Relaxed structures from a DFT study of SiH3Cl adsorbed on Co/Si-terminated CoSi(100) precovered with 1.3 iPr-amd per nm²

They can include metastable forms and reference structures, such as a clean host or a free molecule. Learned potentials proposed many of the starting structures, and made any amorphous part.

A slab (C16ClCo64H37N4Si65), relaxed in rev-vdW-DF2 with the first 64 atoms held:
187
Lattice="12.4992 0 0 0 12.4992 0 0 0 25" pbc="T T F"
Co 0 2.219 6
Co 6.25 2.219 6
Co 3.125 5.344 6
Co 9.374 5.344 6
Co 0 8.469 6
Co 6.25 8.469 6
Co 3.125 11.594 6
Co 9.374 11.594 6
Si 0.983 0 6.055
Si 7.232 0 6.055
Si 4.107 3.125 6.055
Si 10.357 3.125 6.055
Si 0.983 6.25 6.055
Si 7.232 6.25 6.055
Si 4.107 9.374 6.055
Si 10.357 9.374 6.055
Si 4.687 0.58 6.874
Si 10.937 0.58 6.874
Co 2.468 1.562 6.929
Co 8.718 1.562 6.929
Si 1.562 3.704 6.874
Si 7.812 3.704 6.874
Co 5.593 4.687 6.929
Co 11.842 4.687 6.929
Si 4.687 6.829 6.874
Si 10.937 6.829 6.874
Co 2.468 7.812 6.929
Co 8.718 7.812 6.929
Si 1.562 9.954 6.874
Si 7.812 9.954 6.874
Co 5.593 10.937 6.929
Co 11.842 10.937 6.929
Co 4.687 2.468 8.21
Co 10.937 2.468 8.21
Co 1.562 5.593 8.21
Co 7.812 5.593 8.21
Co 4.687 8.718 8.21
Co 10.937 8.718 8.21
Co 1.562 11.842 8.21
Co 7.812 11.842 8.21
Si 0.58 1.562 8.264
Si 6.829 1.562 8.264
Si 3.704 4.687 8.264
Si 9.954 4.687 8.264
Si 0.58 7.812 8.264
Si 6.829 7.812 8.264
Si 3.704 10.937 8.264
Si 9.954 10.937 8.264
Co 5.344 0 9.139
Co 11.594 0 9.139
Si 3.125 0.983 9.084
Si 9.374 0.983 9.084
Co 2.219 3.125 9.139
Co 8.469 3.125 9.139
Si 0 4.107 9.084
Si 6.25 4.107 9.084
Co 5.344 6.25 9.139
Co 11.594 6.25 9.139
Si 3.125 7.232 9.084
Si 9.374 7.232 9.084
Co 2.219 9.374 9.139
Co 8.469 9.374 9.139
Si 0 10.357 9.084
Si 6.25 10.357 9.084
Co 0.018 2.217 10.426
Co 6.253 2.209 10.409
Co 3.134 5.347 10.424
Co 9.383 5.333 10.425
Co 0.014 8.471 10.427
Co 6.263 8.469 10.423
Co 3.143 11.6 10.426
Co 9.402 11.597 10.419
Si 4.098 3.123 10.473
Si 10.37 3.128 10.499
Si 0.978 6.244 10.492
Si 7.232 6.248 10.487
Si 4.108 9.379 10.493
Si 10.368 9.369 10.496
Si 0.989 12.493 10.496
Si 7.242 12.494 10.471
Si 4.697 0.556 11.317
Si 10.967 0.582 11.28
Co 8.727 1.575 11.321
Si 1.573 3.682 11.337
Si 7.81 3.696 11.303
Co 11.864 4.649 11.342
Co 5.594 4.657 11.285
Si 4.697 6.814 11.294
Si 10.937 6.831 11.285
Co 2.467 7.808 11.338
Co 8.728 7.788 11.3
Si 1.591 9.934 11.336
Si 7.818 9.936 11.296
Co 5.599 10.924 11.335
Co 11.88 10.889 11.341
Co 2.467 1.564 11.35
Co 4.717 2.481 12.579
Co 11.001 2.499 12.632
Co 1.573 5.582 12.597
Co 7.825 5.576 12.603
Co 4.734 8.713 12.598
Co 11.002 8.754 12.632
Co 1.601 11.836 12.604
Co 7.868 11.853 12.569
Si 6.826 1.527 12.717
Si 3.697 4.633 12.828
Si 9.941 4.629 12.806
Si 9.973 10.9 12.775
Si 0.609 1.553 12.883
Si 0.603 7.794 12.86
Si 6.856 7.775 12.862
Si 3.737 10.888 12.871
Co 11.534 6.205 13.348
Co 11.581 12.45 13.35
Si 3.218 0.875 13.445
Si 9.483 0.899 13.402
Si 6.276 4.058 13.437
Co 5.322 6.172 13.405
Si 3.208 7.111 13.431
Si 9.441 7.197 13.432
Co 8.456 9.324 13.413
Si 6.35 10.298 13.462
Co 5.382 12.435 13.51
Co 2.248 2.99 13.596
Co 8.434 2.972 13.59
Si 0.144 4.074 13.639
Co 2.262 9.233 13.567
Si 0.179 10.301 13.623
H 8.931 3.525 14.926
H 10.986 5.411 15.136
H 11.038 11.639 15.107
H 4.108 2.499 15.45
H 4.177 8.882 15.356
N 2.198 3.23 15.523
N 0.096 4.205 15.473
N 2.223 9.444 15.498
N 0.1 10.363 15.452
Si 7.836 2.184 15.568
Cl 6.228 0.552 15.662
H 0.421 6.849 15.929
H 10.04 9.588 15.94
C 11.579 5.128 16.046
C 11.503 11.186 16.027
H 2.775 0.657 16.248
C 1.18 3.772 16.173
H 2.931 6.925 16.204
C 3.48 9.031 16.193
C 1.181 9.929 16.156
C 3.401 2.734 16.258
H 0.305 0.393 16.398
H 8.824 1.436 16.422
H 7.134 3.097 16.531
H 4.23 4.721 16.521
H 4.11 11.083 16.52
C 12.135 6.451 16.59
H 11.319 7.192 16.619
C 10.375 10.364 16.648
H 10.402 3.427 16.746
H 11.102 0.629 16.853
H 9.584 5.003 16.879
C 3.382 7.667 16.883
H 9.517 11.02 16.867
C 11.931 12.403 16.855
C 3.137 1.406 16.974
C 10.551 4.487 16.99
C 4.141 10.119 17.047
C 4.134 3.788 17.097
H 4.395 7.315 17.134
H 5.202 9.856 17.185
H 5.15 3.417 17.297
H 4.075 1.028 17.404
H 0.035 6.356 17.61
H 10.673 9.871 17.586
C 1.171 3.952 17.672
C 1.148 10.025 17.662
H 2.391 1.472 17.778
H 2.792 7.677 17.812
H 1.604 4.924 17.948
H 12.156 12.163 17.903
H 0.122 9.942 18.031
H 3.7 10.244 18.045
H 1.558 10.986 18.003
H 0.15 3.909 18.058
H 3.67 4.016 18.064
H 10.835 4.572 18.05
H 1.738 9.228 18.118
H 1.751 3.178 18.174

A slab (C16ClCo64H37N4Si65), relaxed in rev-vdW-DF2 with the first 64 atoms held:
187
Lattice="12.4992 0 0 0 12.4992 0 0 0 25" pbc="T T F"
Co 0 2.219 6
Co 6.25 2.219 6
Co 3.125 5.344 6
Co 9.374 5.344 6
Co 0 8.469 6
Co 6.25 8.469 6
Co 3.125 11.594 6
Co 9.374 11.594 6
Si 0.983 0 6.055
Si 7.232 0 6.055
Si 4.107 3.125 6.055
Si 10.357 3.125 6.055
Si 0.983 6.25 6.055
Si 7.232 6.25 6.055
Si 4.107 9.374 6.055
Si 10.357 9.374 6.055
Si 4.687 0.58 6.874
Si 10.937 0.58 6.874
Co 2.468 1.562 6.929
Co 8.718 1.562 6.929
Si 1.562 3.704 6.874
Si 7.812 3.704 6.874
Co 5.593 4.687 6.929
Co 11.842 4.687 6.929
Si 4.687 6.829 6.874
Si 10.937 6.829 6.874
Co 2.468 7.812 6.929
Co 8.718 7.812 6.929
Si 1.562 9.954 6.874
Si 7.812 9.954 6.874
Co 5.593 10.937 6.929
Co 11.842 10.937 6.929
Co 4.687 2.468 8.21
Co 10.937 2.468 8.21
Co 1.562 5.593 8.21
Co 7.812 5.593 8.21
Co 4.687 8.718 8.21
Co 10.937 8.718 8.21
Co 1.562 11.842 8.21
Co 7.812 11.842 8.21
Si 0.58 1.562 8.264
Si 6.829 1.562 8.264
Si 3.704 4.687 8.264
Si 9.954 4.687 8.264
Si 0.58 7.812 8.264
Si 6.829 7.812 8.264
Si 3.704 10.937 8.264
Si 9.954 10.937 8.264
Co 5.344 0 9.139
Co 11.594 0 9.139
Si 3.125 0.983 9.084
Si 9.374 0.983 9.084
Co 2.219 3.125 9.139
Co 8.469 3.125 9.139
Si 0 4.107 9.084
Si 6.25 4.107 9.084
Co 5.344 6.25 9.139
Co 11.594 6.25 9.139
Si 3.125 7.232 9.084
Si 9.374 7.232 9.084
Co 2.219 9.374 9.139
Co 8.469 9.374 9.139
Si 0 10.357 9.084
Si 6.25 10.357 9.084
Co 0.018 2.217 10.424
Co 6.253 2.21 10.409
Co 3.133 5.347 10.425
Co 9.386 5.334 10.428
Co 0.016 8.472 10.425
Co 6.264 8.468 10.424
Co 3.142 11.6 10.426
Co 9.4 11.596 10.418
Si 4.098 3.123 10.474
Si 10.369 3.13 10.498
Si 0.979 6.242 10.495
Si 7.233 6.247 10.489
Si 4.109 9.378 10.492
Si 10.368 9.369 10.494
Si 0.989 12.494 10.495
Si 7.241 12.494 10.471
Si 4.695 0.556 11.318
Si 10.965 0.581 11.278
Co 8.724 1.575 11.322
Si 1.568 3.683 11.338
Si 7.812 3.695 11.305
Co 5.595 4.656 11.285
Co 11.862 4.652 11.339
Si 4.697 6.814 11.294
Si 10.941 6.83 11.288
Co 2.468 7.809 11.336
Co 8.73 7.785 11.303
Si 1.592 9.936 11.333
Si 7.82 9.934 11.297
Co 5.598 10.924 11.335
Co 11.879 10.89 11.338
Co 2.466 1.566 11.35
Co 4.715 2.481 12.579
Co 10.993 2.498 12.625
Co 1.572 5.579 12.605
Co 7.83 5.574 12.605
Co 4.734 8.712 12.598
Co 11.002 8.756 12.625
Co 1.599 11.838 12.604
Co 7.867 11.851 12.569
Si 6.825 1.525 12.719
Si 3.695 4.634 12.822
Si 9.951 4.635 12.818
Si 0.608 7.801 12.848
Si 9.972 10.9 12.772
Si 0.604 1.556 12.877
Si 6.857 7.772 12.863
Si 3.734 10.888 12.868
Co 11.579 12.45 13.347
Si 3.212 0.879 13.449
Si 9.482 0.896 13.4
Si 6.277 4.057 13.435
Co 5.323 6.171 13.404
Co 11.557 6.222 13.358
Si 3.207 7.112 13.431
Si 9.453 7.192 13.436
Co 8.459 9.32 13.414
Si 6.35 10.294 13.461
Co 5.378 12.431 13.508
Co 2.238 3 13.592
Co 8.43 2.967 13.603
Si 0.113 4.069 13.646
Co 2.262 9.237 13.565
Si 0.175 10.301 13.618
H 8.912 3.493 14.96
H 11.027 11.633 15.105
H 10.596 4.735 15.295
H 4.094 2.519 15.428
H 4.168 8.88 15.363
N 0.089 10.355 15.446
N 2.176 3.236 15.513
N 12.497 4.036 15.486
H 12.039 6.712 15.515
N 2.216 9.449 15.495
Si 7.828 2.147 15.57
Cl 6.2 0.531 15.653
H 10.03 9.579 15.927
C 11.492 11.176 16.022
C 11.337 4.726 16.112
H 4.344 4.789 16.114
C 3.422 2.838 16.237
C 1.117 3.678 16.176
H 2.852 6.942 16.219
C 3.467 9.031 16.196
C 1.17 9.925 16.152
H 0.3 0.377 16.403
H 8.807 1.361 16.398
C 11.627 6.203 16.412
H 2.81 0.779 16.501
H 4.09 11.085 16.536
H 7.139 3.041 16.559
C 10.363 10.352 16.639
H 10.695 6.722 16.685
H 11.094 0.617 16.847
C 4.165 4.016 16.879
C 3.352 7.667 16.884
H 9.505 11.007 16.862
C 11.921 12.389 16.855
C 3.237 1.593 17.112
H 10.605 2.917 17.088
H 4.361 7.281 17.098
C 4.125 10.116 17.056
H 5.147 3.665 17.231
H 12.356 6.348 17.226
H 5.187 9.857 17.192
C 10.628 4.002 17.263
H 9.585 4.355 17.296
H 4.219 1.255 17.472
H 10.661 9.852 17.574
C 1.074 3.764 17.682
H 3.655 4.494 17.726
C 1.131 10.017 17.658
H 2.798 7.692 17.834
H 12.139 12.149 17.905
H 2.585 1.74 17.982
H 0.652 4.719 18.01
H 0.104 9.935 18.024
H 1.542 10.976 18.003
H 0.433 2.962 18.078
H 2.057 3.661 18.132
H 1.719 9.218 18.114
H 3.684 10.234 18.055
H 11.065 4.194 18.251

A slab (C16ClCo64H37N4Si65), relaxed in rev-vdW-DF2 with the first 64 atoms held:
187
Lattice="12.4992 0 0 0 12.4992 0 0 0 25" pbc="T T F"
Co 0 2.219 6
Co 6.25 2.219 6
Co 3.125 5.344 6
Co 9.374 5.344 6
Co 0 8.469 6
Co 6.25 8.469 6
Co 3.125 11.594 6
Co 9.374 11.594 6
Si 0.983 0 6.055
Si 7.232 0 6.055
Si 4.107 3.125 6.055
Si 10.357 3.125 6.055
Si 0.983 6.25 6.055
Si 7.232 6.25 6.055
Si 4.107 9.374 6.055
Si 10.357 9.374 6.055
Si 4.687 0.58 6.874
Si 10.937 0.58 6.874
Co 2.468 1.562 6.929
Co 8.718 1.562 6.929
Si 1.562 3.704 6.874
Si 7.812 3.704 6.874
Co 5.593 4.687 6.929
Co 11.842 4.687 6.929
Si 4.687 6.829 6.874
Si 10.937 6.829 6.874
Co 2.468 7.812 6.929
Co 8.718 7.812 6.929
Si 1.562 9.954 6.874
Si 7.812 9.954 6.874
Co 5.593 10.937 6.929
Co 11.842 10.937 6.929
Co 4.687 2.468 8.21
Co 10.937 2.468 8.21
Co 1.562 5.593 8.21
Co 7.812 5.593 8.21
Co 4.687 8.718 8.21
Co 10.937 8.718 8.21
Co 1.562 11.842 8.21
Co 7.812 11.842 8.21
Si 0.58 1.562 8.264
Si 6.829 1.562 8.264
Si 3.704 4.687 8.264
Si 9.954 4.687 8.264
Si 0.58 7.812 8.264
Si 6.829 7.812 8.264
Si 3.704 10.937 8.264
Si 9.954 10.937 8.264
Co 5.344 0 9.139
Co 11.594 0 9.139
Si 3.125 0.983 9.084
Si 9.374 0.983 9.084
Co 2.219 3.125 9.139
Co 8.469 3.125 9.139
Si 0 4.107 9.084
Si 6.25 4.107 9.084
Co 5.344 6.25 9.139
Co 11.594 6.25 9.139
Si 3.125 7.232 9.084
Si 9.374 7.232 9.084
Co 2.219 9.374 9.139
Co 8.469 9.374 9.139
Si 0 10.357 9.084
Si 6.25 10.357 9.084
Co 0.019 2.218 10.423
Co 6.254 2.209 10.409
Co 3.133 5.348 10.425
Co 9.385 5.333 10.427
Co 0.015 8.471 10.424
Co 6.262 8.469 10.423
Co 3.14 11.6 10.427
Co 9.404 11.598 10.42
Si 4.099 3.123 10.472
Si 10.369 3.129 10.497
Si 0.979 6.244 10.495
Si 7.232 6.246 10.488
Si 4.107 9.379 10.493
Si 10.366 9.371 10.492
Si 0.989 12.493 10.5
Si 7.242 12.492 10.472
Si 4.695 0.556 11.316
Si 10.968 0.58 11.279
Co 2.468 1.566 11.349
Co 8.728 1.571 11.327
Si 1.57 3.686 11.336
Si 7.814 3.692 11.305
Co 5.595 4.658 11.283
Co 11.863 4.652 11.337
Si 4.695 6.816 11.295
Si 10.941 6.825 11.288
Co 2.466 7.811 11.339
Co 8.728 7.782 11.301
Si 1.584 9.937 11.337
Si 7.822 9.933 11.296
Co 5.599 10.923 11.334
Co 11.877 10.891 11.335
Co 4.718 2.482 12.577
Co 10.997 2.499 12.62
Co 1.57 5.582 12.605
Co 7.829 5.571 12.604
Co 4.731 8.714 12.601
Co 10.994 8.749 12.615
Co 1.597 11.836 12.614
Co 7.873 11.848 12.569
Si 6.827 1.521 12.716
Si 3.697 4.639 12.814
Si 9.951 4.634 12.819
Si 0.601 7.802 12.847
Si 9.987 10.908 12.797
Si 0.614 1.568 12.869
Si 6.856 7.772 12.863
Si 3.73 10.89 12.859
Co 11.605 12.466 13.347
Si 9.499 0.89 13.41
Si 6.275 4.057 13.43
Co 5.321 6.174 13.405
Co 11.556 6.216 13.362
Si 3.201 7.119 13.438
Si 9.45 7.19 13.434
Co 8.461 9.318 13.406
Si 3.213 0.882 13.451
Si 6.354 10.292 13.458
Co 5.379 12.429 13.502
Co 2.249 3.006 13.588
Co 8.43 2.96 13.599
Si 0.116 4.065 13.643
Co 2.244 9.251 13.565
Si 0.135 10.302 13.633
H 8.883 3.497 14.961
H 10.557 10.818 15.24
H 10.557 4.561 15.302
H 4.139 8.918 15.344
H 4.125 2.565 15.424
N 2.201 3.267 15.506
N 0.004 4.006 15.48
H 11.852 6.639 15.544
N 2.173 9.441 15.489
N 12.47 10.16 15.46
Cl 6.196 0.523 15.642
Si 7.796 2.159 15.564
H 11.875 0.291 15.764
H 4.36 4.868 16.025
C 11.301 4.599 16.115
C 11.252 10.729 16.093
C 3.46 2.91 16.229
C 1.137 3.692 16.168
C 3.456 9.116 16.183
C 1.084 9.793 16.155
H 4.069 11.19 16.246
H 8.757 1.397 16.427
C 11.472 6.088 16.432
H 2.912 7.024 16.395
H 7.077 3.065 16.519
H 2.792 0.887 16.617
C 11.467 12.165 16.584
H 10.496 6.523 16.698
H 10.465 8.799 16.693
C 4.193 4.121 16.819
H 10.503 0.103 16.887
C 4.092 10.309 16.904
C 3.415 7.81 16.982
H 10.721 2.724 17.066
C 10.504 9.827 17.079
H 5.15 10.079 17.108
C 3.298 1.703 17.159
H 5.179 3.797 17.182
H 4.446 7.47 17.172
H 9.468 10.193 17.154
C 10.657 3.805 17.259
H 9.59 4.074 17.305
H 12.175 6.285 17.258
H 12.163 12.242 17.434
H 4.293 1.339 17.453
H 3.679 4.625 17.649
C 1.107 3.812 17.673
C 1.004 9.727 17.66
H 3.622 10.582 17.859
H 0.605 4.733 17.984
H 2.904 7.893 17.951
H 0.463 8.814 17.953
H 2.728 1.907 18.074
H 0.553 2.966 18.104
H 2.104 3.814 18.105
H 1.988 9.697 18.12
H 10.924 9.814 18.093
H 0.46 10.581 18.075
H 11.084 4.017 18.247

A slab (C16ClCo64H37N4Si65), relaxed in rev-vdW-DF2 with the first 64 atoms held:
187
Lattice="12.4992 0 0 0 12.4992 0 0 0 25" pbc="T T F"
Co 0 2.219 6
Co 6.25 2.219 6
Co 3.125 5.344 6
Co 9.374 5.344 6
Co 0 8.469 6
Co 6.25 8.469 6
Co 3.125 11.594 6
Co 9.374 11.594 6
Si 0.983 0 6.055
Si 7.232 0 6.055
Si 4.107 3.125 6.055
Si 10.357 3.125 6.055
Si 0.983 6.25 6.055
Si 7.232 6.25 6.055
Si 4.107 9.374 6.055
Si 10.357 9.374 6.055
Si 4.687 0.58 6.874
Si 10.937 0.58 6.874
Co 2.468 1.562 6.929
Co 8.718 1.562 6.929
Si 1.562 3.704 6.874
Si 7.812 3.704 6.874
Co 5.593 4.687 6.929
Co 11.842 4.687 6.929
Si 4.687 6.829 6.874
Si 10.937 6.829 6.874
Co 2.468 7.812 6.929
Co 8.718 7.812 6.929
Si 1.562 9.954 6.874
Si 7.812 9.954 6.874
Co 5.593 10.937 6.929
Co 11.842 10.937 6.929
Co 4.687 2.468 8.21
Co 10.937 2.468 8.21
Co 1.562 5.593 8.21
Co 7.812 5.593 8.21
Co 4.687 8.718 8.21
Co 10.937 8.718 8.21
Co 1.562 11.842 8.21
Co 7.812 11.842 8.21
Si 0.58 1.562 8.264
Si 6.829 1.562 8.264
Si 3.704 4.687 8.264
Si 9.954 4.687 8.264
Si 0.58 7.812 8.264
Si 6.829 7.812 8.264
Si 3.704 10.937 8.264
Si 9.954 10.937 8.264
Co 5.344 0 9.139
Co 11.594 0 9.139
Si 3.125 0.983 9.084
Si 9.374 0.983 9.084
Co 2.219 3.125 9.139
Co 8.469 3.125 9.139
Si 0 4.107 9.084
Si 6.25 4.107 9.084
Co 5.344 6.25 9.139
Co 11.594 6.25 9.139
Si 3.125 7.232 9.084
Si 9.374 7.232 9.084
Co 2.219 9.374 9.139
Co 8.469 9.374 9.139
Si 0 10.357 9.084
Si 6.25 10.357 9.084
Co 0.017 2.216 10.424
Co 6.253 2.209 10.409
Co 3.134 5.348 10.425
Co 9.385 5.333 10.427
Co 0.015 8.472 10.425
Co 6.264 8.469 10.424
Co 3.141 11.6 10.427
Co 9.401 11.597 10.419
Si 4.098 3.124 10.473
Si 10.368 3.129 10.499
Si 0.979 6.244 10.494
Si 7.233 6.247 10.489
Si 4.108 9.379 10.493
Si 10.367 9.369 10.495
Si 0.988 12.494 10.499
Si 7.241 12.493 10.472
Si 4.694 0.557 11.317
Si 10.966 0.581 11.278
Co 8.727 1.573 11.324
Si 1.568 3.684 11.337
Si 7.812 3.693 11.306
Co 11.862 4.65 11.336
Co 5.595 4.657 11.285
Si 4.697 6.815 11.294
Si 10.94 6.83 11.284
Co 2.467 7.81 11.337
Co 8.73 7.784 11.304
Si 1.589 9.936 11.336
Si 7.82 9.934 11.297
Co 5.599 10.924 11.336
Co 11.879 10.889 11.337
Co 2.465 1.567 11.35
Co 4.715 2.482 12.577
Co 10.997 2.499 12.63
Co 1.572 5.582 12.6
Co 7.829 5.572 12.606
Co 4.734 8.713 12.598
Co 11.002 8.754 12.626
Co 1.598 11.838 12.609
Co 7.869 11.85 12.571
Si 6.824 1.523 12.718
Si 3.697 4.638 12.818
Si 9.95 4.633 12.818
Si 9.977 10.9 12.779
Si 0.609 1.56 12.885
Si 0.608 7.803 12.856
Si 6.857 7.772 12.863
Si 3.733 10.891 12.863
Co 11.556 6.22 13.347
Co 11.589 12.454 13.343
Si 9.49 0.892 13.403
Si 6.275 4.057 13.437
Co 5.323 6.172 13.405
Si 3.206 7.115 13.433
Si 9.455 7.187 13.435
Co 8.46 9.317 13.412
Si 3.21 0.884 13.451
Si 6.351 10.296 13.461
Co 5.376 12.432 13.507
Co 2.24 3.005 13.591
Co 8.429 2.962 13.601
Si 0.114 4.072 13.641
Co 2.259 9.243 13.565
Si 0.166 10.302 13.63
H 8.911 3.483 14.957
H 10.896 11.437 15.174
H 10.616 4.753 15.291
H 4.19 8.973 15.341
H 4.115 2.567 15.413
N 2.213 3.319 15.498
N 0.042 4.135 15.482
N 2.216 9.454 15.492
N 0.06 10.297 15.46
Si 7.833 2.123 15.562
Cl 6.168 0.551 15.653
H 11.962 6.773 15.777
H 10.088 9.274 15.945
C 11.334 4.712 16.128
C 11.397 10.996 16.07
C 3.447 2.887 16.224
C 1.195 3.862 16.152
H 2.968 6.985 16.207
C 3.491 9.094 16.181
C 1.157 9.891 16.157
H 4.322 4.872 16.279
H 2.766 0.84 16.413
H 8.804 1.298 16.358
H 0.052 0.298 16.494
H 4.027 11.172 16.516
H 7.188 3.015 16.582
C 11.494 6.171 16.579
C 10.357 10.054 16.675
H 10.677 2.763 16.818
H 10.499 6.602 16.774
C 4.238 3.992 16.935
C 3.446 7.726 16.868
H 9.446 10.623 16.921
C 11.728 12.215 16.939
H 10.838 0.364 16.972
C 4.109 10.206 17.035
C 3.18 1.631 17.061
H 5.257 3.617 17.113
H 4.474 7.382 17.065
C 10.661 3.805 17.165
H 5.182 9.994 17.161
H 9.609 4.114 17.271
H 4.123 1.26 17.486
H 12.099 6.287 17.49
C 1.312 4.279 17.598
H 1.782 5.273 17.647
H 10.703 9.558 17.596
C 1.127 9.965 17.664
H 2.907 7.726 17.827
H 2.469 1.791 17.884
H 3.832 4.311 17.903
H 0.112 9.815 18.04
H 3.671 10.304 18.038
H 1.479 10.947 18.014
H 11.986 11.963 17.976
H 0.341 4.345 18.084
H 1.768 9.202 18.107
H 1.929 3.59 18.175
H 11.104 3.842 18.17

A slab (C16ClCo64H37N4Si65), relaxed in rev-vdW-DF2 with the first 64 atoms held:
187
Lattice="12.4992 0 0 0 12.4992 0 0 0 25" pbc="T T F"
Co 0 2.219 6
Co 6.25 2.219 6
Co 3.125 5.344 6
Co 9.374 5.344 6
Co 0 8.469 6
Co 6.25 8.469 6
Co 3.125 11.594 6
Co 9.374 11.594 6
Si 0.983 0 6.055
Si 7.232 0 6.055
Si 4.107 3.125 6.055
Si 10.357 3.125 6.055
Si 0.983 6.25 6.055
Si 7.232 6.25 6.055
Si 4.107 9.374 6.055
Si 10.357 9.374 6.055
Si 4.687 0.58 6.874
Si 10.937 0.58 6.874
Co 2.468 1.562 6.929
Co 8.718 1.562 6.929
Si 1.562 3.704 6.874
Si 7.812 3.704 6.874
Co 5.593 4.687 6.929
Co 11.842 4.687 6.929
Si 4.687 6.829 6.874
Si 10.937 6.829 6.874
Co 2.468 7.812 6.929
Co 8.718 7.812 6.929
Si 1.562 9.954 6.874
Si 7.812 9.954 6.874
Co 5.593 10.937 6.929
Co 11.842 10.937 6.929
Co 4.687 2.468 8.21
Co 10.937 2.468 8.21
Co 1.562 5.593 8.21
Co 7.812 5.593 8.21
Co 4.687 8.718 8.21
Co 10.937 8.718 8.21
Co 1.562 11.842 8.21
Co 7.812 11.842 8.21
Si 0.58 1.562 8.264
Si 6.829 1.562 8.264
Si 3.704 4.687 8.264
Si 9.954 4.687 8.264
Si 0.58 7.812 8.264
Si 6.829 7.812 8.264
Si 3.704 10.937 8.264
Si 9.954 10.937 8.264
Co 5.344 0 9.139
Co 11.594 0 9.139
Si 3.125 0.983 9.084
Si 9.374 0.983 9.084
Co 2.219 3.125 9.139
Co 8.469 3.125 9.139
Si 0 4.107 9.084
Si 6.25 4.107 9.084
Co 5.344 6.25 9.139
Co 11.594 6.25 9.139
Si 3.125 7.232 9.084
Si 9.374 7.232 9.084
Co 2.219 9.374 9.139
Co 8.469 9.374 9.139
Si 0 10.357 9.084
Si 6.25 10.357 9.084
Co 0.013 2.215 10.427
Co 6.261 2.223 10.426
Co 3.14 5.348 10.425
Co 9.387 5.338 10.421
Co 0.013 8.464 10.426
Co 6.262 8.474 10.426
Co 3.142 11.598 10.425
Co 9.386 11.586 10.421
Si 0.99 0.001 10.495
Si 4.107 3.123 10.495
Si 10.358 3.123 10.491
Si 0.99 6.25 10.496
Si 7.231 6.246 10.483
Si 4.108 9.373 10.496
Si 10.358 9.371 10.49
Si 7.23 12.495 10.484
Si 4.704 0.564 11.334
Si 10.94 0.57 11.297
Co 2.492 1.527 11.334
Co 8.733 1.523 11.302
Si 1.571 3.711 11.286
Si 7.825 3.686 11.296
Co 5.593 4.689 11.341
Co 11.86 4.667 11.303
Si 4.704 6.814 11.332
Si 10.94 6.819 11.302
Co 2.494 7.775 11.334
Co 8.734 7.774 11.304
Si 7.823 9.935 11.299
Si 1.573 9.958 11.285
Co 5.593 10.94 11.346
Co 11.862 10.915 11.301
Co 4.701 2.465 12.602
Co 10.976 2.492 12.611
Co 1.628 5.639 12.623
Co 7.858 5.592 12.592
Co 4.704 8.715 12.605
Co 10.978 8.742 12.609
Co 7.854 11.842 12.594
Co 1.628 11.884 12.619
Si 6.833 1.512 12.81
Si 0.602 1.556 12.8
Si 0.603 7.803 12.799
Si 6.836 7.765 12.807
Si 9.976 10.912 12.837
Si 3.739 4.69 12.858
Si 9.979 4.663 12.856
Si 3.74 10.939 12.862
Co 2.214 9.351 13.349
Co 8.454 3.047 13.398
Co 2.21 3.106 13.351
Si 6.333 4.002 13.446
Si 0.1 4.084 13.443
Co 11.586 6.202 13.408
Co 8.454 9.299 13.405
Si 0.105 10.327 13.439
Co 11.587 12.449 13.398
Si 9.47 0.929 13.459
Si 9.472 7.184 13.466
Si 6.332 10.256 13.457
Si 3.24 0.934 13.617
Co 5.376 6.138 13.556
Si 3.253 7.18 13.624
Co 5.369 12.392 13.57
H 1.111 1.185 15.235
H 1.172 7.555 15.244
H 7.326 5.935 15.287
N 3.111 0.876 15.446
H 7.283 12.121 15.355
N 5.331 0.219 15.479
N 5.359 6.44 15.467
N 3.14 7.097 15.457
H 2.162 3.306 16.047
C 4.273 0.679 16.131
C 1.807 1.166 16.092
H 7.346 1.964 16.098
C 6.666 6.173 16.134
C 4.3 6.872 16.135
C 1.854 7.447 16.105
H 7.307 8.247 16.125
H 2.425 9.541 16.192
C 6.618 12.422 16.178
H 1.177 5.406 16.297
H 6.162 4.085 16.419
H 1.265 11.596 16.37
H 6.048 10.359 16.497
Cl 10.286 10.956 16.578
C 1.697 2.561 16.716
C 7.329 1.125 16.811
H 0.633 2.827 16.819
C 7.336 7.377 16.802
C 1.84 8.82 16.788
H 0.805 9.192 16.826
C 1.245 6.306 16.923
C 1.286 0.021 16.964
H 8.374 0.842 17.01
C 6.64 4.9 16.986
H 8.396 7.125 16.966
C 6.499 11.184 17.072
H 7.672 4.59 17.213
H 0.222 6.585 17.222
H 10.763 8.151 17.154
H 0.253 0.246 17.271
H 7.501 10.866 17.393
C 4.339 1.109 17.576
H 4.581 2.184 17.612
C 4.362 7.216 17.603
H 2.164 2.649 17.707
H 4.599 8.287 17.715
H 6.894 1.477 17.756
H 1.802 6.052 17.837
H 6.908 7.669 17.77
H 2.232 8.817 17.815
H 6.104 5.01 17.94
Si 10.482 9.395 17.921
H 1.875 12.334 17.874
H 5.888 11.34 17.973
H 5.104 0.573 18.136
H 3.384 0.969 18.086
H 5.129 6.644 18.125
H 3.408 7.036 18.102
H 9.214 9.269 18.689
H 11.608 9.707 18.843
